Simulation summary

| Formula | Symmetry | Theory | Remark | Maximum zone-center phonon frequency (no LO-TO splitting) [cm-1] |
|---|---|---|---|---|
| In<sub>2</sub>TeS | Ima2 | PET-MAD-S 1.6 (machine-learned potential) | without LO-TO splitting | 297 |